First-principles data

Crystal  Symmetry  Case  Theory  Remark  Result
tetragonal Sr3SnTe4  P4/mmm  holes  HSE06 + spin-orbit coupling  -  thermopower S with 1e+18 carriers/cm³ at 900 K 537 uV/K; thermopower S with 1e+19 carriers/cm³ at 900 K 348 uV/K; thermopower S with 1e+20 carriers/cm³ at 900 K 173 uV/K; thermopower S with 1e+21 carriers/cm³ at 900 K 83 uV/K
chalcopyrite CuAlS2  I-42d  -  r²SCAN  -  powder d_eff 4.61 pm/V; d_max for E(2ω) ∥ E(ω) 6.29 pm/V; Miller δ 0.037 pm/V
monoclinic CaBi4S7  Cm  holes  r2SCAN + spin-orbit coupling  The undoped crystal's own electrons and holes change the coefficient by 10 μV/K or more up to 10¹⁹ per cm³ at 900 K, and the second set's often at heavier doping and lower temperature too. Those values, of which some even have their sign reversed, hang on the gap, and on giving electrons and holes the same relaxation time. r2SCAN usually makes a gap too narrow. HSE06 gives these bands a gap of 1.00 eV  thermopower S with 1e+18 carriers/cm³ at 300 K 416 uV/K; thermopower S with 1e+19 carriers/cm³ at 300 K 233 uV/K; thermopower S with 1e+20 carriers/cm³ at 300 K 132 uV/K; thermopower S with 1e+21 carriers/cm³ at 300 K 70 uV/K
CaYPt2  P4/mmm  -  r²SCAN  -  resistivity temperature coefficient α at 300 K 0.34 % per K; electrical resistivity at 77 K 1.5 uOhm cm; 300 K resistivity of a 8 nm line along the most conductive of the three axes 13 uOhm cm; current-weighted electron mean free path at 300 K 18 nm; Drude relaxation time at 300 K 19 fs; carrier thermal conductivity at 300 K according to the Wiedemann–Franz law 110 W/(m·K)
monoclinic Sr2ZnBiAs  P2_1/m  at a temperature of 300 K  r2SCAN+rVV10  -  median velocity of phonons carrying heat along the best-conducting direction 1.4 km/s; median lifetime of phonons carrying heat along the best-conducting direction 11 ps
trigonal Ba3Si6O9N4  P3  electrons  r2SCAN + spin-orbit coupling  -  thermopower S with 1e+18 carriers/cm³ at 900 K -535 uV/K; thermopower S with 1e+19 carriers/cm³ at 900 K -339 uV/K; thermopower S with 1e+20 carriers/cm³ at 900 K -157 uV/K; thermopower S with 1e+21 carriers/cm³ at 900 K -40 uV/K
tetragonal Sr2ScO3F  P4/nmm  electrons  r2SCAN + spin-orbit coupling  -  peak relaxation-time-normalized power factor at 900 K with S at least 100 μV K⁻¹ in absolute value 12 ×10¹⁰ W/(m K² s)
orthorhombic BaCuScTe3  Cmcm  holes  r2SCAN + spin-orbit coupling  The undoped crystal's own electrons and holes change the coefficient by 10 μV/K or more up to 10¹⁹ per cm³ at 600 K and up to 10¹⁹ at 900 K, and the second set's often at heavier doping and lower temperature too. Those values hang on the gap, and on giving electrons and holes the same relaxation time. r2SCAN usually makes a gap too narrow. HSE06 gives these bands a gap of 0.60 eV  peak relaxation-time-normalized power factor at 300 K with S at least 100 μV K⁻¹ in absolute value 2.4 ×10¹⁰ W/(m K² s); peak relaxation-time-normalized power factor at 600 K with S at least 100 μV K⁻¹ in absolute value 11 ×10¹⁰ W/(m K² s)
stillwellite-type LaSiBO5  P3_1  -  r²SCAN  -  Δa/a (%) per 1% ΔV/V 0.43; percent expansion of the c axis for 1% volume expansion 0.13
orthorhombic La3ScO6  Cmc2_1  -  r²SCAN  -  stiffness coefficient c11 187 GPa; stiffness coefficient c12 71.8 GPa; stiffness coefficient c13 82.7 GPa; stiffness coefficient c22 179 GPa; stiffness coefficient c23 75.3 GPa; stiffness coefficient c33 243 GPa
Hf2TiC3  P-3m1  -  r²SCAN  without LO-TO splitting  highest Γ-point phonon frequency 689 cm⁻¹
KH4F5  I41/a  electrons  r2SCAN + spin-orbit coupling  -  thermopower S with 1e+18 carriers/cm³ at 900 K -578 uV/K; thermopower S with 1e+19 carriers/cm³ at 900 K -381 uV/K; thermopower S with 1e+20 carriers/cm³ at 900 K -192 uV/K
monoclinic NaSr2IO6  P2_1/c  electrons  r2SCAN + spin-orbit coupling  -  largest ratio of power factor to scattering time at 300 K 3.2 ×10¹⁰ W/(m K² s); largest ratio of power factor to scattering time at 600 K 8.5 ×10¹⁰ W/(m K² s); largest ratio of power factor to scattering time at 900 K 15 ×10¹⁰ W/(m K² s)
rhombohedral Tl2PbMo2O8  R-3m  electrons  HSE06 + spin-orbit coupling  -  thermopower S with 1e+18 carriers/cm³ at 300 K -611 uV/K; thermopower S with 1e+19 carriers/cm³ at 300 K -413 uV/K; thermopower S with 1e+20 carriers/cm³ at 300 K -216 uV/K; thermopower S with 1e+21 carriers/cm³ at 300 K -47 uV/K
rhombohedral LaInPO  R-3m  at a temperature of 300 K  r²SCAN  -  lattice component of thermal conductivity (κl) 8.9 W/(m·K); lattice thermal conductivity without isotope scattering 8.9 W/(m·K); phonon thermal conductivity for a grain size of 100 nm 4.5 W/(m·K); thermal diffusivity α (lattice only) 5.3 mm²/s; constant-volume heat capacity 1.70 MJ/(m³ K); heat-capacity-weighted anharmonic linewidth (% of frequency) 1.6
cubic KAlO2  -  -  r²SCAN  has imaginary modes  most negative vibrational frequency of the lattice -178 cm⁻¹; phonon cut-off frequency ν_max 1027 cm⁻¹; highest zone-center longitudinal optical phonon frequency 1027 cm⁻¹